We ran optB88-vdW on a neutral vacant Hf site (Va$_\text{Hf}$) (site 1 of 4) in ZrHf$_{4}$S$_{9}$Te (P3m1, #156) (45-site supercell, all Δμ = 0 relative to the elemental phases) (remark: doubtful: it includes the strain energy of another functional's geometry) and found that its defect formation energy is 4.43 eV.

We ran DFT (LDA) on a neutral vacant Nb site (Va$_\text{Nb}$) (site 3 of 3) in Nb$_{3}$LiO$_{8}$ (P1, #1) (supercell of 36 atoms) and found that its net μ$_{spin}$ per cell is 2.929 μB and its largest local spin magnetic moment μ$_{spin}$ is 0.952 μB.

When PdBa$_{2}$Se (R$\bar{3}$m, #166) is calculated with mBEEF (remark: doubtful), the hole eff. mass (directional harmonic avg.) is 0.526 m0.

When a Cu-for-Ga substitution (Cu$_\text{Ga}$) in Al$_{2}$GaCo$_{3}$ (P4/mmm, #123) (site fraction 1/4) is calculated with hybrid DFT (HSE06), the substitutional energy is 0.90 eV.

When a Ga-for-Pt substitution (Ga$_\text{Pt}$) in 1T-PtTe$_{2}$ (site fraction 1/9) is calculated with DFT (r2SCAN), the cell length a is 4.037 Å, the lattice constant c is 5.616 Å, the average distance from the impurity site to the 6 nearest atoms is 2.781 Å and the ΔV/V (per-atom volumes) is 1.033 %.

When Al$_{2}$CuAg$_{2}$ (11$\bar{2}$0) (R3m, #160) (film 7.1 angstroms in thickness) is calculated with HISS, the calculated electronic band gap is 0.00 eV.

When a P-for-S substitution (P$_\text{S}$) in In$_{2}$BaS$_{2}$Se$_{2}$ (Cccm, #66) (site fraction 1/8) is calculated with SCAN+rVV10, the net μ$_{spin}$ per cell is 1 μB and the largest local spin magnetic moment μ$_{spin}$ is 0.346 μB.

When a Cu-for-Pt substitution (Cu$_\text{Pt}$) (next to 3 Mg, 5 Pd and 4 Pt) in Pd$_{2}$Pt$_{3}$Mg$_{2}$ (C2/m, #12) (site fraction 1/12) is calculated with DFT (PBEsol), the average DOS within approximately ±0.4 eV of the Fermi level is 0.571 states/eV per atom.